{"formula": "ZrNi3Ge2Si2", "sg": "Pm", "case": "neutral Ni-on-Zr antisite, 32-atom cell", "xc": "MGGAC", "density of states within about 0.4 eV of the Fermi level [states/eV per atom]": 0.466}